{"formula": "Cl-terminated Ge(001)-(2×1) except at the reaction site", "case": "reaction GaCl3(g) → GaCl2* + Cl* (dissociative adsorption) at the two atoms of one dimer (bare Ge and bare Ge), in-plane supercell area 2.56 nm²", "xc": "r²SCAN+rVV10", "remark": "the saddle covers only a later part of the step", "R(Ga-Ge) in the transition-state geometry, new bond [angstrom]": 2.44, "R(Cl-Ge) in the transition-state geometry, new bond [angstrom]": 2.20, "TS bond length of the Ga–Cl bond that is cleaved [angstrom]": 3.07, "lower-bound estimate of the transition structure's imaginary frequency [cm^-1]": 37}